DFT results

NdMnSbO in P4/nmm by r2SCAN meta-GGA → high-frequency edge of the phonon DOS 512 1/cm, frequency of the highest longitudinal optical (LO) mode at the Γ point 495 1/cm, mean phonon frequency 196 1/cm, Debye temperature θD from the average phonon frequency 377 K, largest gap in the phonon spectrum 62 1/cm, vibrational zero-point energy 36.5 meV/atom
Ca3Ga2Si3O12 in Ia-3d, No. 230 by r2SCAN meta-GGA → high-frequency edge of the phonon DOS 999 1/cm, mean phonon frequency 448 1/cm, Debye temperature θD from the average phonon frequency 860 K, largest gap in the phonon spectrum 183 1/cm, vibrational zero-point energy 83.3 meV/atom, isochoric specific heat capacity (298 K) 0.638 J/(g K)
Sr2VS4 in Pnn2, No. 34 by r²SCAN+rVV10 → high-frequency edge of the phonon DOS 465 1/cm, frequency of the highest longitudinal optical (LO) mode at the Γ point 465 1/cm, mean phonon frequency 194 1/cm, Debye temperature θD from the average phonon frequency 372 K, largest gap in the phonon spectrum 65 1/cm, vibrational zero-point energy 36.1 meV/atom
Ca2ScCrO6 in P21/c by r²SCAN+U (remark: has imaginary modes; may be too low, without LO-TO splitting) → high-frequency edge of the phonon DOS 771 1/cm
Hf6O in R-3, No. 148 by r2SCAN meta-GGA → high-frequency edge of the phonon DOS 427 1/cm, mean phonon frequency 161 1/cm, Debye temperature θD from the average phonon frequency 310 K, largest gap in the phonon spectrum 215 1/cm, vibrational zero-point energy 30.0 meV/atom, isochoric specific heat capacity (298 K) 0.150 J/(g K)
niobium(V) bromide in P-1, No. 2 by r²SCAN+rVV10 → high-frequency edge of the phonon DOS 316 1/cm, frequency of the highest longitudinal optical (LO) mode at the Γ point 315 1/cm, mean phonon frequency 125 1/cm, Debye temperature θD from the average phonon frequency 240 K, largest gap in the phonon spectrum 50 1/cm, vibrational zero-point energy 23.3 meV/atom
tungsten mononitride in Pm-3m, No. 221 by r2SCAN meta-GGA → high-frequency edge of the phonon DOS 819 1/cm, mean phonon frequency 364 1/cm, Debye temperature θD from the average phonon frequency 699 K, largest gap in the phonon spectrum 141 1/cm, vibrational zero-point energy 67.8 meV/atom, isochoric specific heat capacity (298 K) 0.189 J/(g K)
YSc(AsO4)2 in I-4m2, No. 119 by r2SCAN meta-GGA → high-frequency edge of the phonon DOS 962 1/cm, frequency of the highest longitudinal optical (LO) mode at the Γ point 956 1/cm, mean phonon frequency 401 1/cm, Debye temperature θD from the average phonon frequency 770 K, largest gap in the phonon spectrum 238 1/cm, vibrational zero-point energy 74.7 meV/atom
Li4SrP2 in R-3m by r2SCAN meta-GGA → high-frequency edge of the phonon DOS 477 1/cm, frequency of the highest longitudinal optical (LO) mode at the Γ point 475 1/cm, mean phonon frequency 271 1/cm, Debye temperature θD from the average phonon frequency 520 K, largest gap in the phonon spectrum 6 1/cm, vibrational zero-point energy 50.4 meV/atom
Ca2Ru3O8 in C2/m, No. 12 by r2SCAN meta-GGA → high-frequency edge of the phonon DOS 664 1/cm, frequency of the highest longitudinal optical (LO) mode at the Γ point 664 1/cm, mean phonon frequency 358 1/cm, Debye temperature θD from the average phonon frequency 688 K, largest gap in the phonon spectrum 0 1/cm, vibrational zero-point energy 66.7 meV/atom
SrBi2O6 in P63/mcm, No. 193 by r2SCAN meta-GGA → high-frequency edge of the phonon DOS 591 1/cm, frequency of the highest longitudinal optical (LO) mode at the Γ point 586 1/cm, mean phonon frequency 314 1/cm, Debye temperature θD from the average phonon frequency 602 K, largest gap in the phonon spectrum 82 1/cm, vibrational zero-point energy 58.4 meV/atom
FeAl2 in Fddd, No. 70 by r2SCAN meta-GGA (remark: may be too low, without LO-TO splitting) → high-frequency edge of the phonon DOS 494 1/cm
MgCdS2 in P-4m2, No. 115 by r2SCAN meta-GGA → high-frequency edge of the phonon DOS 405 1/cm, frequency of the highest longitudinal optical (LO) mode at the Γ point 405 1/cm, mean phonon frequency 211 1/cm, Debye temperature θD from the average phonon frequency 404 K, largest gap in the phonon spectrum 13 1/cm, vibrational zero-point energy 39.2 meV/atom
beta-disodium disulfide by r2SCAN meta-GGA → high-frequency edge of the phonon DOS 450 1/cm, mean phonon frequency 178 1/cm, Debye temperature θD from the average phonon frequency 342 K, largest gap in the phonon spectrum 158 1/cm, vibrational zero-point energy 33.1 meV/atom, isochoric specific heat capacity (298 K) 0.842 J/(g K)
Sr4CaS5 in I4/mmm by r²SCAN+rVV10 → high-frequency edge of the phonon DOS 322 1/cm, frequency of the highest longitudinal optical (LO) mode at the Γ point 322 1/cm, mean phonon frequency 169 1/cm, Debye temperature θD from the average phonon frequency 325 K, largest gap in the phonon spectrum 0 1/cm, vibrational zero-point energy 31.5 meV/atom
MgCr5Se8 in F-43m, No. 216 by r2SCAN meta-GGA → high-frequency edge of the phonon DOS 301 1/cm, mean phonon frequency 175 1/cm, Debye temperature θD from the average phonon frequency 336 K, largest gap in the phonon spectrum 14 1/cm, vibrational zero-point energy 32.6 meV/atom, isochoric specific heat capacity (298 K) 0.356 J/(g K)
W3MoSe4S4 in P3m1, No. 156 by r²SCAN+rVV10 → high-frequency edge of the phonon DOS 431 1/cm, mean phonon frequency 240 1/cm, Debye temperature θD from the average phonon frequency 460 K, largest gap in the phonon spectrum 0 1/cm, vibrational zero-point energy 44.6 meV/atom, isochoric specific heat capacity (298 K) 0.242 J/(g K)
hexagonal trisodium bismuthide in P63/mmc, No. 194 by r²SCAN+rVV10 (remark: may be too low, without LO-TO splitting) → high-frequency edge of the phonon DOS 209 1/cm
BiNiSe in P213, No. 198 by r2SCAN meta-GGA → high-frequency edge of the phonon DOS 198 1/cm, mean phonon frequency 134 1/cm, Debye temperature θD from the average phonon frequency 258 K, largest gap in the phonon spectrum 21 1/cm, vibrational zero-point energy 25.0 meV/atom, isochoric specific heat capacity (298 K) 0.208 J/(g K)
Ba3RuO6 in C2/m by r2SCAN meta-GGA (remark: has imaginary modes; may be too low, without LO-TO splitting) → high-frequency edge of the phonon DOS 704 1/cm
Na3TlO2 in Pnma, No. 62 by r2SCAN meta-GGA → high-frequency edge of the phonon DOS 482 1/cm, frequency of the highest longitudinal optical (LO) mode at the Γ point 482 1/cm, mean phonon frequency 213 1/cm, Debye temperature θD from the average phonon frequency 410 K, largest gap in the phonon spectrum 0 1/cm, vibrational zero-point energy 39.7 meV/atom
TiIrZnAl in F-43m, No. 216 by r2SCAN meta-GGA → high-frequency edge of the phonon DOS 366 1/cm, frequency of the highest longitudinal optical (LO) mode at the Γ point 303 1/cm, mean phonon frequency 202 1/cm, Debye temperature θD from the average phonon frequency 388 K, largest gap in the phonon spectrum 72 1/cm, vibrational zero-point energy 37.6 meV/atom
lanthanum orthovanadate in P4/nbm, No. 125 by r2SCAN meta-GGA → high-frequency edge of the phonon DOS 931 1/cm, frequency of the highest longitudinal optical (LO) mode at the Γ point 926 1/cm, mean phonon frequency 365 1/cm, Debye temperature θD from the average phonon frequency 701 K, largest gap in the phonon spectrum 225 1/cm, vibrational zero-point energy 67.9 meV/atom
Y4ZrN5 in I4/m, No. 87 by r2SCAN meta-GGA → high-frequency edge of the phonon DOS 570 1/cm, mean phonon frequency 309 1/cm, Debye temperature θD from the average phonon frequency 592 K, largest gap in the phonon spectrum 0 1/cm, vibrational zero-point energy 57.4 meV/atom, isochoric specific heat capacity (298 K) 0.395 J/(g K)
Au3TaTe4 in P-43m, No. 215 by r²SCAN+rVV10 → high-frequency edge of the phonon DOS 193 1/cm, frequency of the highest longitudinal optical (LO) mode at the Γ point 192 1/cm, mean phonon frequency 107 1/cm, Debye temperature θD from the average phonon frequency 204 K, largest gap in the phonon spectrum 42 1/cm, vibrational zero-point energy 19.8 meV/atom
BaBiO2I in Cmcm, No. 63 by r2SCAN meta-GGA → high-frequency edge of the phonon DOS 551 1/cm, frequency of the highest longitudinal optical (LO) mode at the Γ point 551 1/cm, mean phonon frequency 198 1/cm, Debye temperature θD from the average phonon frequency 380 K, largest gap in the phonon spectrum 8 1/cm, vibrational zero-point energy 36.8 meV/atom
AlC4N2H4Br3 in C2/c, No. 15 by r²SCAN+rVV10 → high-frequency edge of the phonon DOS 3211 1/cm, mean phonon frequency 881 1/cm, Debye temperature θD from the average phonon frequency 1691 K, largest gap in the phonon spectrum 1549 1/cm, vibrational zero-point energy 163.9 meV/atom, isochoric specific heat capacity (298 K) 0.507 J/(g K)
MnTiO4 in P21/c, No. 14 by r²SCAN+U → high-frequency edge of the phonon DOS 804 1/cm, mean phonon frequency 411 1/cm, Debye temperature θD from the average phonon frequency 788 K, largest gap in the phonon spectrum 21 1/cm, vibrational zero-point energy 76.4 meV/atom, isochoric specific heat capacity (298 K) 0.644 J/(g K)
TlMnF4 in C2/c, No. 15 by r²SCAN+U → high-frequency edge of the phonon DOS 672 1/cm, frequency of the highest longitudinal optical (LO) mode at the Γ point 659 1/cm, mean phonon frequency 237 1/cm, Debye temperature θD from the average phonon frequency 454 K, largest gap in the phonon spectrum 63 1/cm, vibrational zero-point energy 44.0 meV/atom
CaCrF4 in I4/mcm, No. 140 by r²SCAN+U → high-frequency edge of the phonon DOS 573 1/cm, frequency of the highest longitudinal optical (LO) mode at the Γ point 571 1/cm, mean phonon frequency 266 1/cm, Debye temperature θD from the average phonon frequency 510 K, largest gap in the phonon spectrum 0 1/cm, vibrational zero-point energy 49.5 meV/atom
Sn2As2Te5 in P-3m1 by r²SCAN+rVV10 (remark: has imaginary modes; may be too low, without LO-TO splitting) → high-frequency edge of the phonon DOS 179 1/cm
BYF in C2/m, No. 12 by r2SCAN meta-GGA → high-frequency edge of the phonon DOS 504 1/cm, frequency of the highest longitudinal optical (LO) mode at the Γ point 504 1/cm, mean phonon frequency 247 1/cm, Debye temperature θD from the average phonon frequency 474 K, largest gap in the phonon spectrum 0 1/cm, vibrational zero-point energy 46.0 meV/atom; vs experiment: Debye temperature = 389 K (calorimetric, from specific heat at 1.5-25 K)